According to PET-MAD-S 1.6 (machine-learned potential), Ru3Sc2Ta in P4/mmm (same cell size and shape as TaTi2Ru3) has a lowest optical phonon frequency at Γ (imaginary shown as negative) of 94.55 cm⁻¹.
According to rVV10, H2InF5 in P1 has a lowest optical phonon frequency at Γ (imaginary shown as negative) of 75.28 cm⁻¹.
At the PBEsol level, Al5GaPAs5 in P3m1 (-1.2% biaxial strain parallel to (0001)) shows a lowest optical phonon frequency at Γ (imaginary shown as negative) of 40.98 cm⁻¹, a ⟨ε_∞⟩ of 9.770 and an orientationally averaged refractive index in the long-wavelength limit of 3.126.
According to PBEsol, Cu2ZnSiS4 in Pc has a lowest optical phonon frequency at Γ (imaginary shown as negative) of 67.74 cm⁻¹, a ⟨ε_∞⟩ of 7.764 and an orientationally averaged refractive index in the long-wavelength limit of 2.786.
According to PBEsol, GaCd2LiS4 in I-42m has a lowest optical phonon frequency at Γ (imaginary shown as negative) of 65.54 cm⁻¹, a ⟨ε_∞⟩ of 5.566 and an orientationally averaged refractive index in the long-wavelength limit of 2.359.
According to HSE06, La4O4TeS in Cmmm has a lowest optical phonon frequency at Γ (imaginary shown as negative) of 35.37 cm⁻¹.
According to PBEsol, half-Heusler HfPtGe in F-43m has a lowest optical phonon frequency at Γ (imaginary shown as negative) of 172.7 cm⁻¹.
According to PET-MAD-S 1.6 (machine-learned potential), AgTlSe2O8 in C2/m has a lowest optical phonon frequency at Γ (imaginary shown as negative) of 20.08 cm⁻¹.